Calculated properties

At the non-spin-polarized r²SCAN+rVV10//rev-vdW-DF2 in VASP level, the elementary step CH3C(CH2)OH* + * → CH3C(CH)OH* + H* on Pt(111) (remark: the same calculation in rev-vdW-DF2 missed its lab check; these minima needn't be the lowest) shows an activation barrier of the forward step, referenced to the local minimum just before the saddle point of 0.600 eV and an E_a,rev from the local minimum directly following the TS of 0.635 eV.